Si (P6_3/mmc, no. 194), hexagonal-diamond structure, in shear on (0001) along [1-100], other stresses relaxed | r²SCAN | stiffness of the softest long-wavelength acoustic wave (at 24.5% shear strain): 5.2 GPa
clean InAs(001) β2(2×4), reaction PH2C(CH3)3(g) → PHC(CH3)3* + H* (dissociative adsorption) at the two atoms of one dimer (bare As and bare As), one of the top dimers, in-plane cell area 2.96 nm² | HSE06-D3(BJ)//r2SCAN+rVV10 (remark: r2SCAN+rVV10 missed its lab check on barriers; the adsorbed state is at another site) | activation barrier (from the adsorbed state): 1.87 eV
gaseous Cr(C6H6)(CO)2⁺, quartet, cation of: (benzene)dicarbonylchromium | PBE0-D3(BJ)//ωB97X-D3(BJ) | electronic energy of the sextet relative to the quartet: 0.37 eV
TaN(100) (cubic, clean, distorted), Cl atom (in Cl2Ga; bonded to Ga, and to Ta of the surface; one of 2 alike) of reacted GaCl3 (split into Cl2Ga (on Ta) and Cl (on Ta)), surface coverage 0.65 nm⁻² | r2SCAN ΔSCF on r2SCAN+rVV10 geometries (remark: its lab check passed, but had no case like this; the thin slab distorts; the surface is metastable, as it has a lower form; the slab is probably too thin, so it may be 0.4 eV off; other products may be lower) | core-level Cl 2p3/2 binding energy (from the Fermi level, calibrated to one measured line): 199.01 eV
clean Co(0001), surface Co atom (bonded to 9 Co, and to W of the adsorbate; level with the adsorbate-free surface's top heavy atom; one of 2 alike) beside the adsorbed product of the step W(CO)5* → W(CO)4* + CO* (earlier: W(CO)6 dissociates at its bond to CO), surface coverage 1.19 nm⁻² | PBEsol ΔSCF on r2SCAN+rVV10 geometries (remark: its lab check passed, but had no case like this; its calibration, in a metal, may not carry over; the product may have lower forms; about the mean of a spin-split line) | core-level Co 2p3/2 binding energy (from the Fermi level, calibrated to one measured line): 778.29 eV
Si–Ge bond oxidation in Si(OH)3-Ge(SiH3)3 (SiGe cluster model) by aqueous H2O2, stepwise oxidation mechanism, 3 additional explicit waters, etchant concentration 1 mol/L | ωB97M-V/SMD//B3LYP-D4 (remark: this method missed its lab check) | electronic energy of the reactant complex relative to the separated reactants: -48.6 kJ/mol | electronic energy of the first transition state relative to the separated reactants (Si-O forms and H transfer): 8.8 kJ/mol | electronic energy of the intermediate relative to the separated reactants (adduct): 2.0 kJ/mol | electronic energy of the second transition state relative to the separated reactants (Ge-O forms, Si-Ge breaks, O-O breaks and 2 H transfers): 22.5 kJ/mol | electronic energy of the product complex relative to the separated reactants: -501.3 kJ/mol
surface step SiI3N(C(CH3)(NCH3))(CH3)* → Me-amd* + SiI3* on the Ni/Si-terminated NiSi(010) surface (axes b < a < c), Me-amd: N,N'-dimethylacetamidinate | harmonic transition-state theory on rev-vdW-DF2 (remark: this method missed its lab check on barriers; a lower, chelated state may have been missed; the path may rise further; only an estimate, as no saddle converged; further bonds break past the saddle) | log10 of the forward rate constant in s⁻¹ (200 °C): 8.1 | log10 of the forward rate constant in s⁻¹ (300 °C): 8.9 | log10 of the forward rate constant in s⁻¹ (400 °C): 9.5
ZrO2 + 6.25 at.% Ga (cation basis), orthorhombic Pbca, antipolar, with 1.56% of O sites empty to balance the dopant charge, epitaxial constraint: polar phase (001), biaxial strain -3%, orientation of lowest energy for this phase, 1 SQS, Zr30Ga2O63 | LDA (remark: not checked against measurements) | energy relative to the polar Pca21 film: -67.2 meV per formula unit
rutile TiO2 (P42/mnm), Au on Ti's site, net spin 1 μB at charge 0 and 0 μB at charge -1, in a metastable form at charge 0 and -1 | r²SCAN (remark: one charge is never the lowest (negative U); depends on the cell's size; the host also self-traps holes; a lower state was found; such energies were too low in their lab check) | vertical photoionization energy (hole release from charge 0): 1.80 eV
hydroxyl-terminated hexagonal La2O3(0001) with a surface OH density of 10.0 nm⁻², surface O atom (bonded to H and 2 La, and to Zr of the adsorbate; level with the adsorbate-free surface's top heavy atom; one of 2 alike) beside the adsorbed product of the step O-Zr(C5H5)(NMe2)2* + H2O → O-Zr(C5H5)(NMe2)(OH)* + HNMe2 (earlier: ZrCp(NMe2)3 binds at O-H and loses NMe2 as HNMe2), surface coverage 0.83 nm⁻² | r2SCAN+rVV10 (remark: one of several forms of this termination; the surface is metastable, as it has a lower form; the product may have lower forms) | bond length O-H: 0.96 Å | shortest bond length O-La: 2.59 Å | longest bond length O-La: 2.80 Å | bond length O-Zr (to the adsorbate): 2.32 Å
silanol-terminated SiO2 (α-cristobalite, (101) face) with 4.9 single ≡Si–OH sites per nm², C atom (in C7H9O3Ru; bonded to 2 H and 2 C) of the adsorbed product of the step O-Ru(EtCp)* + O3 → O-Ru(EtCpO3)* (earlier: Ru(EtCp)(dmpd) binds at O-H and loses dmpd as Hdmpd; dmpd = 2,4-dimethylpentadienyl), surface coverage 0.61 nm⁻² | r2SCAN ΔSCF on r2SCAN+rVV10 geometries (remark: its lab check passed, but had no case like this; the product may have lower forms) | core-level C 1s binding energy (from the vacuum level of the adsorbate-free surface, calibrated to one measured line): 290.38 eV
hydroxylated α-Al2O3(0001), with 15.3 bridging OH per nm², reaction O-Al(iBu)2* + H2O → O-Al(iBu)(OH)* + isobutane (co-reactant's ligand exchange; following O-H* + Al(iBu)3 → O-Al(iBu)2* + isobutane; the grafted Al is bonded to one O and one OH of the surface), 1.37 nm² cell | rev-vdW-DF2//r2SCAN+rVV10 (remark: not checked against measurements) | adsorption energy before reaction (negative if bound): -0.68 eV | reaction energy (from the separated reactants to the separated products): -1.69 eV | reaction energy (from the separated reactants to the adsorbed products, before desorption): -2.08 eV | desorption energy of the gaseous product: 0.39 eV
hydroxylated bixbyite Y2O3(111) surface with 3.1 bridging OH groups per nm², Cl atom (in ClMoO2; bonded to Mo, and to Y of the surface) of reacted MoO2Cl2 (split into ClMoO2 (on O and Y) and Cl (on Y)), surface coverage 0.52 nm⁻² | HSE06 ΔSCF on r2SCAN+rVV10 geometries (remark: its lab check passed, but had no case like this; other products may be lower) | core-level Cl 2p3/2 binding energy (from the vacuum level of the adsorbate-free surface, calibrated to one measured line): 202.67 eV
bulkward diffusion of B at δ-Ni2Si(100) (Ni termination), b < a < c, 1.9×10¹⁴ B atoms/cm², inward from the best on-surface site to the best site in the top 2.15 Å | RPBE + harmonic transition-state theory on rescaled rev-vdW-DF2 geometries and vibrations (remark: not checked against measurements) | log10 of the rate constant in s⁻¹ (200 °C): 5.7 | log10 of the rate constant in s⁻¹ (300 °C): 6.9 | log10 of the rate constant in s⁻¹ (400 °C): 7.7
reaction Ti(N(CH3)2)3(Cp)* → Ti(N(CH3)2)3* + (Cp)* on Si-terminated C54-TiSi2(111) precovered with 4.4 I per nm², simulation cell of 1.82 nm² in the surface plane | rev-vdW-DF2 (remark: this method missed its lab check on clean surfaces' barriers; the layer rearranges into a higher form than its reference, and a lower one may exist; only an estimate, as no saddle converged; it binds differently on the clean surface) | energy of the transition state less that on the clean surface, both relative to the gas: 1.00 eV
reaction 5 Ni(CH2CHCH2)Cp(g) + 13 Al(C2H5)3(g) → Ni5Al3(s) + 5 Al(C2H5)2Cp(g) + 5 Al(CH2CHCH2)(C2H5)2(g) + 19 C2H4(g) + 19/2 H2(g) | CCSD(T) with measured sublimation enthalpies and rev-vdW-DF2's formation energy of the solid | reaction enthalpy at 298 K: 8.08 eV
β-Si3N4, hafnium–silicon complex (Hf_Si–Si_N), charge -2, spin 1/2, on the N site with 3 Si at a mean 1.74 Å, about C1 symmetry, nucleus: N with 3 Si at 1.70 to 1.83 Å, 2.73 Å from the atom with the most spin | PBEsol on HSE06 geometries | isotropic ¹⁴N hyperfine coupling a: 2.78 MHz | axial ¹⁴N hyperfine coupling b (A∥ = a + 2b): 1.34 MHz | quadrupole coupling eQVzz/h of ¹⁴N: -2.10 MHz | net spin on the atom (in its Voronoi cell): 0.027 electrons
Co substituting for Al at the Σ5 (310)[001] symmetric tilt grain boundary in L12 Al3Sc, 0.95 solute atoms per nm² | LAK + Landauer transport (remark: the same calculation in r2SCAN missed its lab check on pure metals' clean boundaries; may not be converged) | specific resistance added to the clean boundary's: 0.040 fΩ m² | specific resistance: 1.85 fΩ m² | mean electron reflection probability: 51.7 % | Landauer conductance per area: 0.2790 ×10¹⁵ S/m²
decomposition of adsorbed Ir(CH2CHCH2)3 to adsorbed Ir(CH2CHCH2)2 and adsorbed CH2CHCH2 on Ir(211) with 5.5 preadsorbed H atoms per nm², simulation cell of 1.82 nm² in the surface plane | harmonic transition-state theory on optB88-vdW//rev-vdW-DF2 (remark: the same calculation in rev-vdW-DF2 missed its lab check on clean surfaces' barriers; any barrier to entering the layer is left out; may be too fast, as any rise to the separated fragments isn't counted) | log10 of the reaction probability per collision from the gas (300 °C, if the layer doesn't block it): 0.0
AlF3, recoiling F atom, α-AlF3 structure, bonded to 2 Al, 176-atom cell at 0 K, kicked about 3° off [0001], 54° from pointing at a bonded neighbour, on a line that passes 0.8 Å from the F atom 4.1 Å ahead, one trajectory after a recoil of 15.7 eV | RPBE on r2SCAN geometries (remark: not checked against measurements) | energy stored in the relaxed damage: 5.62 eV
clean m-HfO2(001), surface Hf atom (bonded to 5 O, and to O of the adsorbate; 0.8 Å below the adsorbate-free surface's top heavy atom; one of 2 alike) beside intact adsorbed Si(OEt)4, surface coverage 0.95 nm⁻² | PBEsol ΔSCF on r2SCAN+rVV10 geometries (remark: its lab check passed, but had no case like this; the surface is metastable, as it has a lower form; partly dissociated, with a bond stretched by over 18%; its calibration, in a metal, may not carry over; at best metastable, as a reacted form is lower; less sure for a transition metal in a compound) | core-level Hf 4f7/2 binding energy (from the vacuum level of the adsorbate-free surface, calibrated to one measured line): 21.78 eV
tetragonal (P42/nmc) Hf0.5Zr0.5O2 with Se on 6.25% of the anion sites, fully relaxed, single Hf16Zr16O60Se4 SQS | r²SCAN (remark: not checked against measurements; the tetragonal cell is distorted, and is tetragonal only on average) | shortest edge of the pseudocubic cell: 5.167 Å | middle edge of the pseudocubic cell: 5.199 Å | longest edge of the pseudocubic cell: 5.411 Å
ordered Mg0.5Zn0.5Se (P-4m2, no. 115), substitutional lanthanum impurity at the magnesium site, ordered compound, μi set to the pure elements | HSE (remark: a hybrid suits this metal reservoir poorly; not checked against measurements) | formation energy with Fermi level in mid gap: -0.77 eV | most stable charge with Fermi level in mid gap: 1 e | formation energy with Fermi level at valence band top (charge +1): -2.24 eV
GaN, beryllium–iron complex (Be_Ga–Fe_Ga), charge -1, spin 5/2, about C1 symmetry, nucleus: Ga with 4 N at 1.93 to 1.96 Å, 3.22 Å from the atom with the most spin | r2SCAN on HSE06 geometries | quadrupole coupling eQVzz/h of ⁶⁹Ga: -3.05 MHz | net spin on the atom (in its Voronoi cell): 0.011 electrons